| crystal | symmetry | method | result | expt. |
|---|---|---|---|---|
| ilmenite-type zinc metagermanate | R-3, rhombohedral | r2SCAN meta-GGA | theoretical least direct gap 3.36 eV | - |
| As₃Ga₄S₂Tl | P-4m2, tetragonal | HSE06 hybrid DFT | theoretical least direct gap 1.20 eV | - |
| LiSbO₃ (lithium antimonate) | R-3, rhombohedral | HSE06 hybrid DFT | theoretical least direct gap 5.10 eV | - |
| PbCl₂ (lead(II) chloride) | P4/nmm, tetragonal | HSE06+D3 | theoretical least direct gap 4.56 eV; density 6.06 g/cm³; energy above competing phases 68 meV/atom | PbCl2 (cotunnite, Pnma): density = 5.8 g/cm³; PbCl2 (orthorhombic, Pnma): band gap = 4.88 eV (298 K) |
| γ-lanthanum metaborate | - | HSE06 hybrid DFT | theoretical least direct gap 7.36 eV | - |
| rubidium strontium chloride (RbSrCl₃) | Pnma, orthorhombic | HSE06 hybrid DFT | theoretical least direct gap 6.79 eV | - |
| sodium indium chloride (Na₃InCl₆) | P2₁/c, monoclinic | HSE06 hybrid DFT | theoretical least direct gap 5.19 eV | - |
| FOPb | P2/c, monoclinic | optB86b-vdW | theoretical least direct gap 1.12 eV | - |
| Ca₅N₆Si₂ | C2/c, monoclinic | r2SCAN meta-GGA | theoretical least direct gap 2.86 eV | - |
| silver bismuth chromium oxide (AgBiCr₂O₈) | I-4, tetragonal | HSE06 hybrid DFT | theoretical least direct gap 2.51 eV | - |
| NeS₂W | P-6m2, hexagonal | HSE06 hybrid DFT | theoretical least direct gap 2.32 eV | - |
| Al₂CO (aluminum monoxycarbide) | R-3m, rhombohedral | HSE06 hybrid DFT | theoretical least direct gap 3.96 eV; density 2.95 g/cm³ | Al2CO (wurtzite, P63mc): density = 3.09 g/cm³ (X-ray density) |